Calculated properties

3-atom Bi cluster on the bare InP(110) surface, adsorption only, no surface reaction / DFT-PBEsol (remark: the same calculation in r2SCAN+rVV10 missed its lab check) / energy of the heaped or upright form less the flat-lying form 0.68 eV
amorphous In-Zn mixed oxide with a molar In-to-Zn ratio of 1:2, O atom (bonded to 2 In and 2 Zn; 3.40 Å from the defect) at interstitial H (charge -1; as a hydroxyl; nearest metals In at 2.4 Å, Zn at 2.5 Å, Zn at 2.5 Å, In at 2.6 Å and Zn at 3.4 Å) / DFT (r2SCAN) (remark: such values missed their lab check; a learned potential made the glass; it may ionize in a larger cell; metals trap two of the electrons, and in HSE06 such forms are almost never as stable as charge +1) / quadrupole coupling C_Q of ¹⁷O 2.33 MHz / field-gradient asymmetry η 0.18
Ge–H bond of the SiGe model cluster GeH(SiH3)2–H oxidized by aqueous H2O2 in the presence of HF, one-step oxidation by 1 molar preassociated etchant with 3 added explicit waters / PBE0-D3(BJ)/SMD//B3LYP-D4 (remark: this method missed its lab check; B3LYP-D4 and ωB97M-V disagree, so the saddle may be misplaced; ωB97M-V's barriers for Ge and SiGe are far above those from measured etch rates) / Gibbs energy barrier at 25 °C (largest rise from the reactants or any minimum reached first) 116.9 kJ/mol / log10 of the Eyring rate per bond in s⁻¹ (25 °C, 1 mol/L of preassociated etchant) -7.7
gaseous Sb(SMe)3, name: tris(methanethiolato)antimony / G0W0@ωB97X-D3(BJ)//ωB97X-D3(BJ) (remark: not checked against measurements) / binding energy of occupied level 8 (counted from the highest, with levels of like energy grouped) 14.6 eV / binding energy of occupied level 9 (counted from the highest, with levels of like energy grouped) 15.1 eV / binding energy of occupied level 10 (counted from the highest, with levels of like energy grouped) 16.7 eV / binding energy of occupied level 11 (counted from the highest, with levels of like energy grouped) 20.0 eV / binding energy of occupied level 12 (counted from the highest, with levels of like energy grouped) 21.1 eV / binding energy of occupied level 13 (counted from the highest, with levels of like energy grouped) 23.8 eV
GaAs, B_Ga-V_Ga pair, charge 0, spin 3/2, about Cs symmetry, nucleus: As with 1 B at 2.13 Å and 2 Ga at 2.49 to 2.50 Å, with the most spin / DD-PBE0 on HSE06 geometries (remark: the ground state is unsure) / quadrupole coupling eQVzz/h of ⁷⁵As 51.5 MHz / net spin on the atom (in its Voronoi cell) 0.499 electrons
anion-substituted WZ Zn0.67Mg0.33O ([S] = 8.33% of anions), zero stress, one Zn32Mg16O44S4 special quasirandom structure (SQS) / r2SCAN+rVV10 / mean Born effective charge of O (perpendicular to c) -2.02 e / mean Born effective charge of O (along c) -2.08 e
S_O defect near the amorphous HfO2/1L MoS2 interface, site in the amorphous HfO2 film, 1.4 Å off interface 2, CN = 4 (Hf) / HSE06+D3(BJ) (remark: one site in one model; shallow levels aren't counted; includes a wider rearrangement of the stack) / stable charge with the Fermi level at the VBM of monolayer MoS2 2 e / stable charge with the Fermi level at the CBM of monolayer MoS2 0.00 e
monoclinic ZrO2 (P21/c, No. 14), C_O-Ga_Zr pair, charge 0, spin 1/2, on the O site with 3 Zr at a mean 2.09 Å, about C1 symmetry, nucleus: O with 4 Zr at 2.13 to 2.36 Å, 2.81 Å from the atom with the most spin / hybrid DFT (HSE06) (remark: this charge is never the stable one) / isotropic ¹⁷O hyperfine coupling a -9.34 MHz / axial ¹⁷O hyperfine coupling b (A∥ = a + 2b) -2.56 MHz / quadrupole coupling eQVzz/h of ¹⁷O -1.10 MHz / field-gradient asymmetry η 0.33 / net spin on the atom (in its Voronoi cell) 0.018 electrons / net s spin on the atom (in its PAW sphere) 0.001 electrons
elementary step Al(C2H5)3I(ads) + ZrI3(ads) → Al(C2H5)2I(ads) + Zr(C2H5)I3(ads) on Al-terminated D0_23 ZrAl3(110) / r2SCAN+rVV10//rev-vdW-DF2 (remark: the same calculation in rev-vdW-DF2 missed its lab check; a reactant or product has no intact minimum) / activation barrier from the separately adsorbed reactants 0.52 eV
amorphous In-Ga mixed oxide with a molar In-to-Ga ratio of 1:5, O atom (neighbours Ga at 1.85 Å (which has 5 O), Ga at 1.87 Å (4 O), In at 2.16 Å (5 O)), undefected host, quenched structure no. 6, broadening width 1 eV, energies corrected to reproduce the experimental peak in ZnO / r2SCAN with half a core hole (remark: such values missed their lab check; a learned potential made the glass) / onset of the O K-edge absorption (where the cross-section reaches 0.25 Mb) 533.05 eV / centroid of the O K-edge absorption (over 528 to 548 eV) 539.15 eV / peak energy of the O K-edge absorption (1st of 3 peaks) 535.0 eV / peak energy of the O K-edge absorption (2nd of 3 peaks) 537.4 eV / peak energy of the O K-edge absorption (3rd of 3 peaks) 545.2 eV
F-43m InP host with scandium incorporated at 3.12% of the indium lattice positions (6.1×10²⁰ cm⁻³), neutral dopant repeated periodically, cell clamped at the dopant-free r2SCAN+rVV10 lattice, SO coupling ignored / LAK on r2SCAN geometries (remark: not checked against measurements) / number of free carriers per dopant in the host's bands 0.00
H_O (one H on an O site) in amorphous In-Ga-Zn oxide with In:Ga:Zn = 3:1:1, mean over 4 sites in a 2 In + 2 Zn environment / hybrid DFT (HSE06) (remark: a learned potential made the glass; not checked against measurements; leaves out levels buried in the valence band; some of its traps are shallow in r2SCAN, and may ionise in a larger cell) / filled Kohn-Sham defect level relative to the conduction band minimum (charge -1) -0.23 eV
supported In_4 on the bare CoSi2(111) surface terminated by the Si-Co-Si trilayer, adsorption only, no surface reaction / RPBE (remark: the same calculation in r2SCAN+rVV10 missed its lab check) / energy of the heaped or upright form less the flat-lying form 0.67 eV
F-43m CdTe host with lithium incorporated at 6.25% of the cadmium lattice positions (9.0×10²⁰ cm⁻³), neutral dopant repeated periodically, cell clamped at the dopant-free r2SCAN+rVV10 lattice, SO coupling ignored / TASK on r2SCAN geometries (remark: not checked against measurements) / shift of the valence band edge on doping (aligned at the host's cores) 0.041 eV / spectral weight kept by the valence band edge 98 % / share of the valence band edge on Li 0.3 % / shift of the conduction band edge on doping (aligned at the host's cores) 0.193 eV / spectral weight kept by the conduction band edge 95 % / share of the conduction band edge on Li 0.4 %
α-quartz SiO2(0001) with 9.7 F per nm², after adsorbing 4.2 HF per nm², removal of one surface atom as SiF4(g), 1.44 nm² cell / HSE06//r2SCAN+rVV10 (remark: not checked against measurements; a rebuilt layer, which a real surface needn't reach; an upper bound) / removal energy (at the easiest site found, with any ligands taken from the surface) 0.37 eV
a-SiO2 between two W(110) contacts (1.8 extra O/nm²), W atom (bonded to 1 O at 2.16 Å, 1 Si at 2.61 Å and 8 W at 2.65 to 3.25 Å; 2.0 Å from the defect's centre; in the electrode's outer plane) at an O vacancy (1.7 Å into the amorphous SiO2 from the electrode's outer plane) in a stack / DFT (r2SCAN) (remark: one small model of the interface; the stack has a lower, rebuilt form) / Bader charge of W (ground state) 0.22 e
N_O + H near the interface of amorphous HfO2 on amorphous In3GaZn2O8, at a depth of 2.6 Å in amorphous In3GaZn2O8 from interface 1 / DFT (r2SCAN) (remark: one site in one model; the passivant doesn't stay bonded at the defect; this method missed its lab check) / O-H bond length (charge state +5) 0.989 Å / harmonic O-H stretch wavenumber (charge state +5) 3236 cm-1 / anharmonic O-H stretch wavenumber (charge state +5) 2891 cm-1 / harmonic O-D stretch wavenumber (charge state +5) 2356 cm-1 / anharmonic O-D stretch wavenumber (charge state +5) 2177 cm-1
amorphous In-Ga mixed oxide with a molar In-to-Ga ratio of 3:1, Ga atom (bonded to 5 O at 1.85 to 2.17 Å), pristine, quenched model 8 / DFT (r2SCAN) (remark: such values missed their lab check; a learned potential made the glass; the sign means little, as η is near 1) / quadrupole coupling C_Q of ⁷¹Ga 14.1 MHz / field-gradient asymmetry η 0.98
Cu3Al (Pmmn, No. 59), freestanding 0.45-nm-thick (001)-oriented thin film, with the a axis shorter than b, 4 atomic layers, both faces Al/Cu-terminated and cut 0.77 Å above the next Cu layer, 300 K, current along [100], by projection on atomic spheres / DFT (r2SCAN) / share of the ballistic conductance (layer 1 from the top, Al/Cu) 20.7 % / share of the ballistic conductance (layer 2 from the top, Cu) 29.3 %
isolated Ti adatom at a close-packed step edge of W(110) / transition-state theory on r2SCAN+rVV10 (remark: this method missed its lab check on barriers; the slab's magnetism may be an artefact) / rate per path of hopping on the terrace (25 °C) 6400 s⁻¹ / rate per path of hopping on the terrace (100 °C) 360000 s⁻¹ / rate per path of hopping on the terrace (250 °C) 3.5e+07 s⁻¹ / rate per path of hopping on the terrace (400 °C) 4.5e+08 s⁻¹
amorphous phase of In-Ga-Zn-O with 1:3:2 cation stoichiometry, O atom (neighbours Ga at 1.83 Å (which has 4 O), Ga at 1.83 Å (4 O), Zn at 1.92 Å (4 O)), pristine, quenched model 8 / r2SCAN ΔSCF (remark: not checked against measurements; a learned potential made the glass) / core-level O 1s binding-energy shift (relative to its element's mean in the defect-free film) 0.17 eV
nitrided SiO2 on Si0.75Ge0.25(110) pseudomorphic to Si, added O atom (bonded to 2 Si at 1.60 to 1.64 Å with an angle of 141°; 0.1 Å into the amorphous SiO2 from the interface) at an N dangling bond (backed by two Si) with O in place of the N (charge 0; 0.1 Å into the amorphous SiO2 from the interface) in a stack / hybrid DFT (HSE06) (remark: one small model of the interface) / intrinsic-atomic-orbital (IAO) charge of O (ground state) -0.90 e
4H-SiC, Be_Si-Ga_Si pair, most stable configuration of each charge state / HSEsol (remark: the spin is unsure; the pair may not be bound; not checked against measurements) / transition level above valence band (-1/-2) 1.00 eV / pressure coefficient of the transition level's height above the valence band (-1/-2) 4 meV/GPa / pressure coefficient of the transition level's depth below the conduction band (-1/-2) -1 meV/GPa
amorphous In-Zn mixed oxide with a molar In-to-Zn ratio of 5:1, In atom (with a share of the trapped electrons; neighbours O at 2.13, 2.13, 2.23 and 2.33 Å; nearest metal In at 2.85 Å; 3.5 Å from the defect) at interstitial H (charge -1; as a hydroxyl; nearest metals Zn at 2.5 Å, In at 2.6 Å, In at 2.9 Å, In at 2.9 Å and In at 3.0 Å) / HSE06 ΔSCF on r2SCAN geometries (remark: not checked against measurements; a learned potential made the glass; it may ionize in a larger cell; metals trap two of the electrons, and in HSE06 such forms are almost never as stable as charge +1; without the cell's charged background, about 0.2 eV higher per unit of positive charge) / core-level In 3d binding-energy shift (relative to its element's mean in the defect-free film) -0.36 eV
uncharged 180° domain wall in an SnS-type monolayer of Ge2STe (Ge and S above, Ge and Te below), supercell of 6 cells with a pair of walls, initialized on a top-metal row / DFT (LDA) (remark: not checked against measurements; the wall may be at a saddle, and functionals differ widely) / wall energy (negative if stripes are preferred) 53.96 meV/Å / peak polar displacement between the walls as a share of the uniform layer's 0.95
amorphous Ga-Zn mixed oxide with a molar Ga-to-Zn ratio of 1:5, Zn atom (bonded to 4 O; 3.50 Å from the defect) at interstitial H (charge +1; as a hydroxyl; nearest metals Ga at 2.5 Å, Zn at 2.6 Å, Zn at 2.9 Å, Zn at 2.9 Å and Zn at 3.0 Å) / LAK on r2SCAN geometries (remark: such values missed their lab check; a learned potential made the glass) / quadrupole coupling C_Q of ⁶⁷Zn -13.3 MHz
Ga_Hf near the a-HfO2/a-InGaZn4O7 interface, site in the amorphous HfO2 film, 6.0 Å off interface 2, CN = 6 (O) / DFT (r2SCAN) (remark: one site in one model; a metastable level in HSE06; the glass itself may hold the carrier; a charge may be bound only by the small cell; the same calculation in HSE06 missed its lab check) / transition level above valence band of amorphous InGaZn4O7 (0/-1) 0.50 eV
amorphous phase of In-Ga-Zn-O with 1:3:6 cation stoichiometry, O atom (bonded to 1 In, 1 Ga and 2 Zn; 3.57 Å from the defect) at an O vacancy (charge 0; the missing O was bonded to 4 Zn; nearest metals Zn at 1.6 Å, Zn at 1.8 Å, Zn at 1.9 Å, Zn at 2.6 Å and Ga at 3.5 Å) / HSE06 on r2SCAN geometries (remark: such values missed their lab check; a learned potential made the glass) / quadrupole coupling C_Q of ¹⁷O -3.74 MHz
sublimation Hf2(acac)2(OiPr)6(s) → Hf2(acac)2(OiPr)6(g), hypothetical P-1 molecular crystal with the packing of its Zr counterpart, primitive cell with Z = 1 / PBE0-D4//rev-vdW-DF2 (remark: the same calculation in rev-vdW-DF2 missed its lab check on differences between like compounds) / static sublimation energy (no vibrations) 135.5 kJ/mol / sublimation enthalpy at 298 K 133.3 kJ/mol / D4 dispersion part of the static sublimation energy 168.6 kJ/mol
first transition state for cleavage of the Ti–O bond in the TiO2 cluster model Ti(OH)3-OTi(OH)3 by HF2⁻ in aqueous solution, 2 further explicit waters, etchant at 1 mol/L, a path on which the metal first binds the new group; at this point: Ti-F forms and H transfer / B3LYP-D4/C-PCM / Ti-O distance (bond to the leaving group) 1.819 Å / magnitude of the imaginary frequency 92 cm-1 / Ti-F distance (forming bond) 2.686 Å / angle between the forming bond and the bond to the leaving group 78 degrees
an extra Sb atom in amorphous SiBCN with 8% H, charge +3, mean over cells' lowest sites / DFT (r2SCAN) (remark: the glass is a bond-switching model; the guest binds to a flaw of the glass in some cells) / Bader charge of Sb 1.35 e / net spin moment 0.0 μB
Cl-terminated Ge(111) (one Cl per top Ge atom) with 4.8 Cl per nm² additionally adsorbed, reaction 1/2 Cl2(g) → Cl(surface), lateral cell area of 1.25 nm² / rev-vdW-DF2//r2SCAN+rVV10 (remark: r2SCAN+rVV10 missed its lab check on metals; a rebuilt layer, which a real surface needn't reach) / mean reaction energy (from zero up to this coverage) -0.97 eV / mean reaction energy (from 3.2 per nm² up to this coverage) -1.25 eV